DFT results

compound; functional; remark; result
diffusion of F along the Σ11 (113)[1-10] symmetric tilt GB in fcc Ir; r²SCAN; this method missed its lab check; "[1-10] diffusion activation energy, migration plus any defect formation 2.78 eV; [33-2] diffusion activation energy, migration plus any defect formation 3.53 eV; change in diffusion activation energy from bulk to boundary (direction of lowest activation energy) -0.16 eV; minimum Qgb plus segregation energy, relative to lattice diffusion -1.39 eV"
diffusion of chlorine along the Σ3 (111)[1-10] symmetrical tilt grain boundary in face-centered cubic rhodium; GGA-PBEsol; the same calculation in r2SCAN missed its lab check; "[1-10] diffusion activation energy, migration plus any defect formation 2.63 eV; [11-2] diffusion activation energy, migration plus any defect formation 2.63 eV; change in diffusion activation energy from bulk to boundary (direction of lowest activation energy) -0.55 eV; minimum Qgb plus segregation energy, relative to lattice diffusion -0.64 eV"
C migration along the hcp Ru (11-22)[1-100] symmetric tilt GB; r²SCAN; this method missed its lab check; "[1-100] diffusion activation energy, migration plus any defect formation 1.84 eV; [11-2-3] diffusion activation energy, migration plus any defect formation 1.56 eV; change in diffusion activation energy from bulk to boundary (direction of lowest activation energy) 0.10 eV; minimum Qgb plus segregation energy, relative to lattice diffusion -0.77 eV"
Cl diffusion along the Σ19 (116)[1-10] symmetric tilt grain boundary in bcc Mo; GGA-PBEsol; the same calculation in r2SCAN missed its lab check; "[1-10] diffusion activation energy, migration plus any defect formation 1.28 eV; [33-1] diffusion activation energy, migration plus any defect formation 3.18 eV; change in diffusion activation energy from bulk to boundary (direction of lowest activation energy) -1.88 eV; minimum Qgb plus segregation energy, relative to lattice diffusion -4.80 eV"
Al diffusion along the Σ19 (331)[1-10] symmetric tilt grain boundary in fcc Cu; RPBE; the same calculation in r2SCAN missed its lab check; "[1-10] diffusion activation energy, migration plus any defect formation 1.03 eV; [11-6] diffusion activation energy, migration plus any defect formation 1.08 eV; change in diffusion activation energy from bulk to boundary (direction of lowest activation energy) -0.61 eV; minimum Qgb plus segregation energy, relative to lattice diffusion -0.67 eV"